Cs2SBrF6 (#225) by PET-MAD-S 1.6 (machine-learned potential) -> formation energy -2.01 eV/atom
HfSnS2Se2 (#6) by PET-OMAD-S+D3(BJ) (machine-learned potential) -> formation energy -0.94 eV/atom
Sr2SnTiO6 (#123) by TPSS -> formation energy -2.76 eV/atom
SnCdGe2N4 (#8) by PET-MAD-S 1.6 (machine-learned potential) -> formation energy 0.09 eV/atom
orthorhombic tridymite (silica) (#20) by PBE (remark: doubtful: it includes the strain energy of another functional's geometry) -> formation energy -2.77 eV/atom [experiment: SiO2 (phase not stated): formation enthalpy = -910 kJ/mol, or -3.14 eV/atom (298 K)]
InB3N2P2 (#11) by PBE+D3(BJ) -> formation energy 0.04 eV/atom
Ga4TeSeS2 (#40) by AM05 (remark: doubtful: it includes the strain energy of another functional's geometry) -> formation energy -0.34 eV/atom
NbH5 (I4/m) by r2SCAN+D3(BJ) -> formation energy 0.57 eV/atom
ZrSiC2 (#6) by PBEsol -> formation energy -0.26 eV/atom
Sc2AlP3 (P-6m2) by PBEsol -> formation energy -1.01 eV/atom
In3PAsSb (#156) by revTPSS (remark: doubtful: it includes the strain energy of another functional's geometry) -> formation energy -0.08 eV/atom
NbWV2O8 (Cmm2) by PBEsol -> formation energy -2.44 eV/atom
orthorhombic triiron boride (#62) by SevenNet-0 (machine-learned potential) -> formation energy -0.30 eV/atom
Ba2TaSnO6 (#123) by PBE -> formation energy -2.57 eV/atom
AgGaSSe (#9) by LDA -> formation energy -0.48 eV/atom
MnFe5Sn2Ge2 (#8) by r²SCAN (remark: doubtful: it includes the strain energy of another functional's geometry) -> formation energy 0.04 eV/atom
HfTaSi3Ge (#8) by r²SCAN -> formation energy -0.34 eV/atom
SnSi3O8 (#5) by PBE (remark: doubtful: it includes the strain energy of another functional's geometry) -> formation energy -2.38 eV/atom
LaBiAl2O6 (P4/nbm) by PBE (remark: doubtful: it includes the strain energy of another functional's geometry) -> formation energy -2.68 eV/atom
Sn4Se5Te3 (#8) by PBE+D3(BJ) -> formation energy -0.15 eV/atom
In2CoSn (#156) by SevenNet-l3i5 (machine-learned potential) -> formation energy 0.15 eV/atom
Mn3PtN (#115) by LDA (remark: doubtful: it includes the strain energy of another functional's geometry) -> formation energy -0.53 eV/atom
zinc silicon nitride (#187) by PET-OMAD-S (machine-learned potential) -> formation energy -0.16 eV/atom
InAlNSb (#156) by PBEsol -> formation energy -0.01 eV/atom
Al5InN6 (#123) by PBEsol -> formation energy -1.02 eV/atom
AgTiV2O6 (Cm) by r²SCAN (remark: doubtful: it includes the strain energy of another functional's geometry) -> formation energy -2.42 eV/atom
Se5Te (#5) by PBE+D3(BJ) -> formation energy -0.01 eV/atom
zinc thiogallate (#39) by PBEsol (remark: doubtful: it includes the strain energy of another functional's geometry) -> formation energy -0.73 eV/atom
MnP-type palladium monogermanide by PBE -> formation energy -0.41 eV/atom
BaAg2O2 (#164) by r²SCAN -> formation energy -1.09 eV/atom
SrCaSn2O6 (#123) by SevenNet-l3i5+D3(BJ) (machine-learned potential) -> formation energy -2.24 eV/atom
Ru3Mo2NiCu2 (#21) by PET-OMat-S (machine-learned potential) -> formation energy 0.15 eV/atom